First-principles data

crystal  symmetry  system  method  remark  isotropic part of the ²⁹Si hyperfine tensor [MHz]  axial spin-dipolar term b of the ²⁹Si A-tensor (A∥ = a_iso + 2b) [MHz]
diamond cubic Si  No. 227  interstitial H atom neighboring an interstitial O atom, charge 0, spin 1/2, about Cs symmetry, nucleus: Si with 1 H at 1.56 Å, 1 O at 1.62 Å and 2 Si at 2.30 Å, 3.02 Å from the atom with the most spin  PBEsol on HSE06 geometries  this charge is never the stable one; probably depends on the cell's size; the isotropic part lacks core polarization  -71.1  -8.66